{"compound": "wurtzite GaN", "space_group": "P63mc", "system": "Al on Ga's site next to interstitial N, charge 0, spin 1/2, about C1 symmetry, nucleus: Ga with 4 N at 1.91 to 1.95 Å, 2.49 Å from the atom with the most spin", "method": "DD-PBE0 on HSE06 geometries", "remark": "the isotropic part lacks core polarization", "Fermi contact term for ⁶⁹Ga [MHz]": 176, "⁶⁹Ga anisotropic hyperfine parameter b (A∥ = a + 2b) [MHz]": 20.1}
{"compound": "beta-Ga₂O₃", "space_group": "C2/m, no. 12", "system": "Cᵢ defect, charge +3, spin 1/2, about Cs symmetry, nucleus: Ga with 6 O at 1.91 to 2.11 Å, 4.84 Å from the atom with the most spin, mean of 2 alike", "method": "r2SCAN on HSE06 geometries", "remark": "this charge is never the stable one; the isotropic part lacks core polarization; in a test radical the isotropic part was over 25% off the all-electron value", "Fermi contact term for ⁶⁹Ga [MHz]": 22.3, "⁶⁹Ga anisotropic hyperfine parameter b (A∥ = a + 2b) [MHz]": 0.80}
{"compound": "InGaZnO₄", "space_group": "P2/m, no. 10", "system": "Mg_Zn-V_Zn pair, Ga and Zn ordered in rows, charge -1, spin 1/2, about C1 symmetry, nucleus: Ga with 4 O at 1.82 to 1.89 Å, 2.39 Å from the atom with the most spin", "method": "r2SCAN on HSE06 geometries", "remark": "this charge is never the stable one; the isotropic part lacks core polarization; in a test radical the isotropic part was over 25% off the all-electron value", "Fermi contact term for ⁶⁹Ga [MHz]": -54.2, "⁶⁹Ga anisotropic hyperfine parameter b (A∥ = a + 2b) [MHz]": 0.99}
{"compound": "zinc blende GaAs", "space_group": "F4̄3m, no. 216", "system": "Nᵢ defect, charge 0, spin 1/2, about C2v symmetry, nucleus: Ga with 1 N at 1.92 Å and 3 As at 2.42 to 2.56 Å, 3.01 Å from the atom with the most spin, mean of 2 alike", "method": "DD-PBE0 on HSE06 geometries", "remark": "the isotropic part lacks core polarization", "Fermi contact term for ⁶⁹Ga [MHz]": 150, "⁶⁹Ga anisotropic hyperfine parameter b (A∥ = a + 2b) [MHz]": 5.44}